Calculations on the etch step (*O)3Si(CH3) + H2O(g) → (*O)3Si(OH) + CH4(g) (H2O replacing CH3) on amorphous SiO2 with 4.1 Si-CH3 per nm² (at the Si that starts bonded to O at 1.62, O at 1.64, O at 1.67 and C at 1.85 Å, whose 1.85 Å bond breaks, 1.45 nm² cell) with transition-state theory on rev-vdW-DF2//r2SCAN+rVV10 (remark: r2SCAN+rVV10 missed its lab check on barriers; may include the release of crowding strain; one patch of a glass that a learned potential made; one site of one small amorphous model) yield a log10(r/s⁻¹) for barrier crossing per vacant site from the gas at 1 Torr and 25 °C of -25.4, a log10(r/s⁻¹) for barrier crossing per vacant site from the gas at 1 Torr and 250 °C of -13.7, a log10(r/s⁻¹) for barrier crossing per vacant site from the gas at 1 Torr and 600 °C of -7.3, a log10(k/s⁻¹) for barrier crossing from the adsorbed state at 25 °C of -20.8, a log10(k/s⁻¹) for barrier crossing from the adsorbed state at 250 °C of -7.3 and a log10(k/s⁻¹) for barrier crossing from the adsorbed state at 600 °C of -0.1.